3C-SiC (space group F-43m), interstitial N, charge +1, 2 unpaired electrons, no free-carrier scattering | HSE06 (partly with r²SCAN force constants) + T-matrix and Boltzmann transport (remark: the same calculation in r2SCAN missed its lab check on dopants that give free carriers; the defect's scattering is probably a little low; leaves out scattering by the defect's spin or reorientation; may not be converged in the phonon mesh; from a small supercell, whose images affect the defect strongly) | lattice thermal conductivity at 300 K for a defect concentration of 1 × 10¹⁷ cm⁻³: 540 W/(m·K) | lattice thermal conductivity (LTC) with 1 × 10^18 defects/cm^3 at T = 300 K: 529 W/(m·K) | k$_{L}$ (300 K, defect conc. 1e19 cm⁻³): 455 W/(m·K) | κ$_{ph}$ (T = 300 K, N$_{def}$ = 1 × 10²⁰ cm⁻³): 269 W/(m·K) | lattice thermal conductivity κ$_{L}$ (300 K, 1e21 defects/cm³): 119 W/(m·K)
rhombohedral indium gallium zinc oxide (space group R3m, rhombohedral), Sr substitutional on In, ordered model, q = -1, n$_{def}$ = 1×10²⁰ cm⁻³, without phonon-carrier scattering | HSE06 (partly with r²SCAN force constants) + T-matrix and Boltzmann transport (remark: the same calculation in r2SCAN missed its lab check on dopants that give free carriers; the defect's scattering is probably a little low; the real, disordered material conducts heat much less well) | phonon thermal conductivity normal to the c-axis at 300 K: 26.1 W/(m·K) | c-axis lattice thermal conductivity κ$_{L}$ at 300 K: 17.0 W/(m·K)